Simulation summary

We ran DFT (PBEsol) on LiVF3 (space group R-3) and found that its maximum local spin moment is 2.289 μ_B.

We ran HSE06 hybrid DFT on V₂TiHfO₈ (space group No. 44) and found that its maximum local spin moment is 0.789 μ_B.